First-principles data

formula & symmetry & method & remark & energy of mixing from Mg2Ge and Cd2Ge in the Fm-3m structure [meV/atom] \\
\hline
MgCd3Ge2 & Pn-3m & HSE06 & doubtful: it includes the strain energy of another functional's geometry & -2.157 \\
cubic CdMgGe & F-43m & PET-OMat-S (machine-learned potential) & - & -9.613 \\